rev-vdW-DF2 predicts that Mo((CH3)3CN)2(N(CH3)2)2 adsorbed on Mo(110) precovered with 9.1 CO per nm² (supercell area of 1.75 nm²) has a smallest bond length between H of the adsorbate and Mo of the surface of 2.02 angstrom, a smallest bond length between N of the adsorbate and Mo of the surface of 2.26 angstrom, a smallest bond length between C of the adsorbate and Mo of the surface of 2.66 angstrom, a r(C–C) within the adsorbate of 1.54 angstrom, a longest Mo-N bond length in the adsorbate of 2.54 angstrom and a longest C-N bond length in the adsorbate of 1.46 angstrom.